Compound	Case	Method	Remark	Reaction energy with each species adsorbed separately [eV]
reaction Ni(dmap)* → Ni* + dmap* on Al-terminated NiAl(100)	dmap: 1-dimethylamino-2-propoxide	rev-vdW-DF2	this method puts whole depositions too far uphill	0.17
reaction Co(acac)2* + H* → Co(acac)* + Hacac* on Co/Si-terminated CoSi2(110)	Hacac: acetylacetone (enol), acac: acetylacetonate	RPBE//rev-vdW-DF2	this method puts whole depositions too far uphill	-1.01
elementary step SiF4* → SiF3* + F* on the Si termination of NbSi2(10-12) at 5.2 nm⁻² Cl precoverage	1.53 nm² surface supercell	RPBE//rev-vdW-DF2	not checked against measurements	-0.20
reaction Ni(tmeda)(C2H5)Cl* → Ni(tmeda)(C2H4)Cl* + H* on Al-terminated Ni2Al3(10-11)	tmeda: tetramethylethylenediamine	RPBE//rev-vdW-DF2	this method puts whole depositions too far uphill; a bond is so stretched that an adsorbate may be little more than its pieces; a pose with a barely broken bond is lower	0.29